First-principles data

- SrBaSbI [R3m]: optB88-vdW K0 24 GPa
- AgMo3 [Pm-3n]: EAM (force field) K0 249 GPa
- ordered In0.8Ga0.2As [I-4]: DFT-PBEsol K0 58 GPa
- ZnBeCd2S3Se [Pm]: DFT-PBEsol K0 68 GPa
- half-Heusler CoTiAs: DFT-PBEsol K0 180 GPa
- SnZnCuTi [Pmmm]: DFT-PBEsol K0 120 GPa
- Mo3Rh2Cu3 [Amm2]: DFT-PBEsol K0 231 GPa
- MgAgAs-type NiLuSb: DFT-PBEsol K0 107 GPa
- Sc4Sr3O9 [R-3m]: SevenNet-0 (machine-learned potential) K0 121 GPa
- WTaS4 [P-6m2]: rVV10 K0 59 GPa
- Ti3C2N [P-3m1]: MACE-MPA-0 (machine-learned potential) K0 281 GPa
- Au4PdY [F-43m]: DFT-PBEsol K0 148 GPa